{"compound": "orthorhombic barium disilicide", "space_group": "Pnma, No. 62", "expt.": "thermal conductivity 1.55 W/(m K) (293 K), thermal conductivity 1.55 W/(m K) (293 K, approximate)", "method": "r2SCAN", "κL along a at 300 K (BTE, r2SCAN) [W/m·K]": 1.31, "lattice contribution to the thermal conductivity along b at 300 K (Boltzmann transport, r2SCAN meta-GGA) [W/m·K]": 1.59, "lattice thermal conductivity along the c axis at 300 K (BTE, r2SCAN) [W/m·K]": 1.43, "MFP below which phonons contribute 50% of κ_lat at 300 K (r²SCAN, BTE) [nm]": 33.9, "average lattice thermal conductivity κL at 300 K without isotope scattering (Boltzmann transport equation, r2SCAN) [W/m·K]": 1.45, "4ph scattering rate Γ_4ph normalised by the total rate for heat-carrying modes at 300 K (BTE with r2SCAN force constants) [%]": 4.9}
{"compound": "Ca3V2O7", "space_group": "Cmc21", "method": "r2SCAN+U", "ΔEf [eV per atom]": -2.99}
{"compound": "CdI2-type titanium ditelluride", "method": "r2SCAN+D4", "modulus of rigidity [GPa]": 18, "E [GPa]": 45}
{"compound": "Mn4Ta2O9", "space_group": "P-3c1, No. 165", "method": "r2SCAN+U with the gap of HSE06, with independent particles", "imaginary part of the film's refractive index at 193 nm": 0.63, "Re(ñ) of the film at 193 nm": 2.44}
{"compound": "Ga2BP3O12", "space_group": "P63/m", "method": "r2SCANh", "static k value": 6.4}
{"compound": "Mg4MnTe5", "space_group": "I-4", "method": "r2SCAN+rVV10", "remark": "without LO-TO splitting", "highest optical phonon frequency at Γ [cm^-1]": 265}
{"compound": "FeVMoO7", "space_group": "P-1, No. 2", "method": "r2SCAN+U", "remark": "without scattering by spins", "lattice thermal conductivity along the a axis at 300 K from the Boltzmann transport equation with r2SCAN+U [W/m·K]": 1.85, "κ_lat,b (300 K, BTE, r²SCAN+U) [W/m·K]": 1.19, "κph ∥ c (300 K, BTE, r2SCAN with Hubbard U) [W/m·K]": 1.60, "largest eigenvalue of κ_lat (r2SCAN+U, phonon BTE, T = 300 K) [W/m·K]": 2.00, "r2SCAN+U BTE mean phonon thermal conductivity at 300 K neglecting phonon-isotope scattering [W/m·K]": 1.55}
{"compound": "As2S2O9", "space_group": "P21/c, No. 14", "method": "AMSET (on r2SCAN's bands)", "electron mobility in the photodiode [cm²/(V s)]": 1.6, "μp in the photodiode [cm²/(V s)]": 0.6}
{"compound": "SrPd2Sn2 (001) surface", "space_group": "P21/m, No. 11", "method": "r2SCAN", "surface energy per unit area [J/m^2]": 1.00}
{"compound": "arsenic triselenide (301) surface", "space_group": "Pnma, No. 62", "method": "r2SCAN+rVV10", "surface energy per unit area [J/m^2]": 0.24}
{"compound": "TaNi4Al3", "space_group": "P4/mmm, No. 123", "method": "r2SCAN", "width of the photon-energy range with indefinite permittivity [eV]": 0.00, "chroma C*": 5, "lightness index L*": 74, "CIELAB red–green component": -5, "CIE 1976 colour parameter b*": 1, "lowest plasma energy Ep over electric-field directions [eV]": 4.25}
{"compound": "Ca2CuO2Cl", "space_group": "R-3m, No. 166", "method": "optB86b-vdW", "crystallographic density Dx [g/cm3]": 3.26, "formation energy with respect to competing phases [meV atom⁻¹]": 1}
{"compound": "BaCaSn", "space_group": "Pnma, No. 62", "method": "r2SCAN", "bulk modulus B0 [GPa]": 30}
{"compound": "B-type lutetium oxide", "expt.": "Lu2O3 (cubic, Ia-3): density 9.481 g/cm³", "method": "r2SCAN", "crystallographic density Dx [g/cm3]": 10.28, "formation energy with respect to competing phases [meV atom⁻¹]": 43, "cohesive energy (E_coh) [eV per atom]": 7.25}
{"compound": "Cd4BeTe5", "space_group": "I-4", "system": "temperature: 300", "method": "Boltzmann equation in PET-MAD, on a structure that the potential relaxed and DFT didn't", "coherence fraction κC/κL at 300 K (MLIP, BTE) [%]": 2.00, "four-phonon scattering fraction for heat-carrying phonons at 300 K (BTE, MLIP) [%]": 18.8, "cutoff MFP giving half of the total lattice thermal conductivity at 300 K by the BTE with a machine-learned force field [nm]": 194.3, "κL along a at 300 K (MLIP, BTE) [W/m·K]": 4.33, "lattice thermal conductivity κb at 300 K from BTE calculations with an ML potential [W/m·K]": 4.33, "κph ∥ c (300 K, BTE, ML potential) [W/m·K]": 4.12}
{"compound": "Pm3CO2", "space_group": "C2/c, No. 15", "method": "phonons alone in r2SCAN, at 300 K", "mean free path of conduction electrons at 300 K with the r2SCAN meta-GGA [nm]": 8.9}